Simulation summary

rev-vdW-DF2 predicts that PdHfTe4 in P2/m has a formation energy of -0.47 eV/atom.